DFT results

- RhSi (space group P2$_1$3, No. 198), cleavage on the (110) plane, B20-type, cleaved between planes 0.44 Å apart, both surfaces Si terminated: PBEsol on rescaled r2SCAN geometries (remark: not checked against measurements) relaxed work of separation W$_{sep}$ in the 1×1 surface cell (both surfaces combined) 3.69 J/m², sum of the unrelaxed surface energies of the two cleavage faces (γ$_1$ + γ$_2$) 4.05 J/m², peak cohesive stress in unrelaxed cleavage, approximated by the stress at r2SCAN's peak-stress opening 31.3 GPa